Formula; Space group; System; Method; Remark; CBM effective mass [m_e]; experimental value
rutile SnO2; -; -; r2SCAN meta-GGA; -; 0.21; electron mass 0.3 m_e (density-of-states)
InNbO4; Cmcm; -; DFT (PBEsol); -; 0.78; -
Mg2ZrTiO6; R3; 2 + 2 superlattice; MS-B86bl; -; 4.36; -
Zn4S2TeSe; P2221; 2 + 2 superlattice; SCAN+rVV10; -; 0.14; -
Ba2Ca2SeSTe2; P-1; 2 + 2 superlattice; r2SCAN meta-GGA; doubtful; 0.41; -
monoclinic wolframite ScNbO4; -; -; DFT (PBEsol); -; 1.67; -
chalcopyrite-type CuPN2; -; -; r2SCAN meta-GGA; -; 0.41; -
Mg2GeSiN4; I-4; -; HSE06 hybrid DFT; -; 0.48; -